formula; symmetry; system; theory; volume per atom [Å³ per atom]
AuPF₆; No. 225; -; r²SCAN; 17.8
NbMoTi2O8; C222; -; r²SCAN; 12.3
In5AlP5Sb; Pmm2; -; r²SCAN; 26.1
La₂NiCu; No. 38; -; GGA-PBEsol; 22.8
Ta₁₆AlGa; No. 12; at 2.5 GPa; GGA-PBEsol; 17.2
CuInSn₂O₆; No. 146; uniaxially strained by +2% along [112̄0]; vdW-DF-cx; 12.7
TiMoFe2As4; Pm; -; PET-OMat-S (machine-learned potential); 15.6
NbIrCuAl; No. 216; -; GGA-PBEsol; 14.4